the gas-phase addition RuOF4 + H2O → Ru(OH)2F4; transition-state theory with Eckart tunneling on r2SCAN-D4//ωB97X-D3(BJ) (remark: not checked against measurements; spin-contaminated; needs a change of spin, so may be far slower; may be far slower at low pressure); triplet-channel log₁₀[k∞(100 °C)/(cm³ molecule⁻¹ s⁻¹)]: -23.1; triplet-channel log₁₀[k∞(200 °C)/(cm³ molecule⁻¹ s⁻¹)]: -20.8; triplet-channel log₁₀[k∞(300 °C)/(cm³ molecule⁻¹ s⁻¹)]: -19.3; triplet-channel log₁₀[k∞(400 °C)/(cm³ molecule⁻¹ s⁻¹)]: -18.2
gas-phase oxidative addition Rh(Me-amd)(CO)2 + H2 → RhH2(Me-amd)(CO)2, Me-amd: N,N'-dimethylacetamidinate; transition-state theory with Eckart tunneling on PBE0-D3(BJ)//ωB97X-D3(BJ) (remark: the same calculation in ωB97M-V missed its lab check on rates; may be far slower at low pressure); log₁₀ of the rate coefficient in cm³ molecule⁻¹ s⁻¹ at 100 °C in the high-pressure limit: -22.9; log₁₀ of the rate coefficient in cm³ molecule⁻¹ s⁻¹ at 200 °C in the high-pressure limit: -20.5; log₁₀ of the rate coefficient in cm³ molecule⁻¹ s⁻¹ at 300 °C in the high-pressure limit: -19.0; log₁₀ of the rate coefficient in cm³ molecule⁻¹ s⁻¹ at 400 °C in the high-pressure limit: -17.9
diamond-cubic Ge (space group Fd-3m), C on Ge's site next to interstitial H, net spin 1 μB at charge 0 and 0 μB at charge -1, in a metastable form at charge 0; HISS (remark: it has rearranged away from the named sites; from an extrapolated curve; such values missed their lab check); Franck–Condon relaxation energy in charge state 0 after a vertical transition from charge state -1: 0.32 eV; Huang–Rhys factor in charge state 0, starting from the geometry of charge state -1: 23
TaF5 adsorbed on Ir(111), with a quarter layer of O in fcc hollows (2×2), coverage 0.98 per nm², intact; r2SCAN+rVV10 (remark: a bond of the surface opens); shortest interfacial F-Ir bond, adsorbate F to substrate Ir: 2.09 angstrom; shortest interfacial Ta-O bond, adsorbate Ta to substrate O: 1.88 angstrom; largest change in Ta–F bond distance upon adsorption: 0.246 angstrom